gas-phase silylation Rh(EtCp)(CO)2 + SiH4 → Rh(SiH3)(CO)2 + EtCpH, EtCpH: 1-ethylcyclopentadiene by ωB97M-V//ωB97X-D3(BJ) (remark: not checked against measurements) -> Δ_rH(298 K) 126.8 kJ mol⁻¹, Gibbs free energy of reaction at 100 °C and 1 bar 107.3 kJ mol⁻¹, Gibbs free energy of reaction at 200 °C and 1 bar 102.0 kJ mol⁻¹, Gibbs free energy of reaction at 300 °C and 1 bar 96.8 kJ mol⁻¹, Gibbs free energy of reaction at 400 °C and 1 bar 91.6 kJ mol⁻¹
monoclinic HfO₂ [P2₁/c], boron dopant on a hafnium site, charge +1, spin 1, about C1 symmetry, nucleus: O with 3 Hf at 2.07 to 2.12 Å, 2.85 Å from the atom with the most spin by r2SCAN on HSE06 geometries (remark: a lower, rearranged state exists; in a test radical the isotropic part was over 25% off the all-electron value) -> ¹⁷O Fermi contact term -8.05 MHz, A_dip(¹⁷O) (A∥ = A_iso + 2A_dip) -5.51 MHz
hydroxylated β-Ga2O3(010), with 5.8 terminal OH and 5.8 bridging OH per nm², after replacing 5.8 OH per nm² by Cl, reaction OH(surface) + 1/2 Cl2(g) → Cl(surface) + 1/2 O2(g) + 1/2 H2(g), 1.37 nm² cell by HSE06//r2SCAN+rVV10 (remark: not checked against measurements) -> average reaction energy from zero to this coverage 1.29 eV
Si [Fd3̄m], cleavage along a (111) plane doped with As at Si sites, Γ_As = 1.95 nm⁻² (1 per 4 primitive 2D cells), cell charge q = 0, cleaved between atomic planes spaced by 2.36 Å by r2SCAN meta-GGA -> max. atomic magnetic moment (rigid opening displacement δ = 0.9 Å) 0.18 μB, max. atomic magnetic moment (rigid opening displacement δ = 1.4 Å) 0.23 μB, max. atomic magnetic moment (rigid opening displacement δ = 2.2 Å) 0.26 μB, maximum local magnetic moment at large rigid separation 0.26 μB
AbA BcB CaC van der Waals homostructure of 3 WS₂ layers, site letters run upward, cations lowercase and anions uppercase, doped between two symmetric gate electrodes, Fermi statistics at 300 K, nuclei fixed by r2SCAN+rVV10 (remark: not checked against measurements; rough if the carriers fill a light pocket) -> Fermi level position with respect to the VBM for 3×10¹³ holes/cm² -94 meV, Fermi level position with respect to the VBM for 1×10¹³ holes/cm² -21 meV, Fermi level position with respect to the VBM for 0.3×10¹³ holes/cm² 22 meV, Fermi-level offset E_F − E_c at an n-type sheet carrier concentration of 0.3×10¹³ cm⁻² -50 meV, Fermi-level offset E_F − E_c at an n-type sheet carrier concentration of 1×10¹³ cm⁻² -20 meV, Fermi-level offset E_F − E_c at an n-type sheet carrier concentration of 3×10¹³ cm⁻² 16 meV
am-InGaZnO₄, Zn atom (bonded to 5 O; 2.37 Å from the defect) at interstitial H (charge -1; as H on metal; nearest metals Zn at 1.7 Å, In at 1.9 Å, Zn at 2.4 Å, In at 3.1 Å and Ga at 3.5 Å) by LAK on r2SCAN geometries (remark: such values missed their lab check; a learned potential made the glass; usually not the lowest form at this charge) -> C_Q(⁶⁷Zn) -12.3 MHz
alpha-Al₂O₃ [R3̄c], beryllium dopant on an aluminum site, charge state -1, off-center Be, free-carrier scattering neglected, defect concentration 1×10²⁰ cm⁻³, directionally averaged by r2SCAN + T-matrix and Boltzmann transport (remark: this method missed its lab check on dopants that give free carriers) -> lattice thermal conductivity at 300 K with defect scattering from the mass difference only 38.4 W/(m·K)
gaseous NCl, name: nitrogen monochloride by CCSD(T)//ωB97X-D3(BJ) (remark: not checked against measurements) -> ionisation energy (vertical) 10.95 eV, adiabatic ionization energy (AIE) 10.77 eV, vertical EA 0.46 eV
SiO₂ in non-crystalline form, one Cl2 molecule, at one supercell's bottleneck, ringed by 7 Si and 7 O atoms and centred 2.2 Å from the nearest atom of the empty host, with a closest Cl–O contact of 2.79 Å by PBE0-D3(BJ) on r2SCAN+rVV10 geometries (remark: not checked against measurements; a learned potential made the glass) -> permeation barrier (highest point on the lowest-barrier path through the glass, relative to the free gas) 1.56 eV, diffusion barrier (highest point on the lowest-barrier path through the glass, relative to the lowest-energy site) 1.81 eV
(0001) face of bare ruthenium, ordered monolayer of the carboxylic acid C5H10O2 (R-COOH → RCOO* + ½ H2, R = butyl), 5.29 molecules/nm², 1 per cell by optB88-vdW on rev-vdW-DF2 geometries (remark: not checked against measurements; noisy by about 0.05 eV) -> Φ_bare 5.32 eV
gas-phase reaction SnH(NMe2)3 → SnH(NMe2)2 + NMe2 by a collision-limit estimate on PBE0-D3(BJ) (remark: not checked against measurements) -> log10 of the upper limit to the high-pressure-limit rate constant (s⁻¹) at 200 °C -4.4, log10 of the upper limit to the high-pressure-limit rate constant (s⁻¹) at 300 °C -0.1, log10 of the upper limit to the high-pressure-limit rate constant (s⁻¹) at 400 °C 3.0
Si(001)–SiO₂ interface model 3, O atom (bonded to 1 H at 1.05 Å and 2 Si at 1.72 Å; bonded to the added H; 4.2 Å into the amorphous SiO2 from the interface) at interstitial H (charge +1; 4.8 Å into the amorphous SiO2 from the interface) in a stack by r2SCAN ΔSCF on HSE06 geometries (remark: atoms' shifts narrowly missed their lab check; one small model of the interface) -> O 1s core-level shift (CLS) referenced to the same atom in the defect-free cell 3.13 eV
NbAl₃ [I4/mmm], O bound to the Nb vacancy, O adjacent to 4 Al by r2SCAN meta-GGA (remark: rough, from a coarse k-mesh) -> relaxation volume -1.8 Å^3
amorphous In-Ga mixed oxide with a molar In-to-Ga ratio of 3:1, metal atom (of those within 4 Å) whose 1s level changes most at interstitial H (charge +1) by LAK on r2SCAN geometries (remark: such values missed their lab check; a learned potential made the glass; some sites aren't minima in HSE06; some sites include a lasting rearrangement of the glass) -> site-averaged magnitude of the ⁷¹Ga NMR quadrupolar coupling C_Q (4 such Ga sites) 17.0 MHz, ⁷¹Ga nuclear quadrupole coupling constant C_Q (smallest absolute value, 4 sites with Ga in that position) 12.9 MHz, ⁷¹Ga nuclear quadrupole coupling constant C_Q (largest absolute value, 4 sites with Ga in that position) 20.4 MHz, 1σ spread of the ⁷¹Ga NQCC (C_Q, absolute value) across 4 Ga-occupied sites 3.9 MHz
a-InGaZnO (In:Ga:Zn = 2:1:3) with one O atom replaced by N, first shell of the O site before the defect is introduced: Ga at 1.78 Å, Zn at 1.88 and 1.97 Å by DD-PBE0 (remark: a learned potential made the glass; not checked against measurements, and a related check on crystals missed; a single hole may be bound too weakly; one site in one model) -> (0/+1) defect level below the bottom of the conduction band 0.86 eV, (-1/0) defect level below the bottom of the conduction band 0.50 eV, (0/+1) defect level above the top of the valence band 2.17 eV, (-1/0) defect level above the top of the valence band 2.53 eV
otherwise H-terminated Ge(110), band of the rock of CH3 bonded to Si (mixed with the wag of SiH2 bonded to C and Ge; 2 modes per cell) at the reacting site after the step SiH3CH3(g) → SiH2CH3* + H* (at two bonded surface atoms (bare Ge and bare Ge)), slab model with a cell area of 1.4 nm² by r2SCAN+rVV10 (remark: the product may have lower forms) -> fraction of the band's vibrational character from the assigned motion 61 %